Calculated properties

Within DFT (PBEsol), the half-Heusler TmNiSb(110) surface (4.4 Å thick) is found to have a work function of 3.10 eV.